Within r2SCAN+U, Fe3O8VZn2 [C2/m] is found to have an average Bader charge of Zn of 1.35 e, an average Bader charge of Fe of 1.91 e, an average Bader charge of V of 1.97 e and an average Bader charge of O of -1.30 e.
Au6CuNi [I4/mmm] was studied in r2SCAN, where its electronic density of states N(EF) with SO coupling equals 0.41 per eV per atom.
Within r2SCAN+U, Mo2NpO6 [P42/mnm] is found to have a volume magnetization μ0M of 0.71 T.
Co6F11O [Cm] was studied in r2SCAN+U, where its 3d orbital population per Co atom (occupied states) equals 7.1, its cobalt 3d band centre (filled states only, valence band top at zero) equals -2.63 eV, its 2p orbital population per O atom (occupied states) equals 5.0, its oxygen 2p band centre (filled states only, valence band top at zero) equals -2.71 eV, its 2p orbital population per F atom (occupied states) equals 5.7 and its fluorine 2p band centre (filled states only, valence band top at zero) equals -4.42 eV.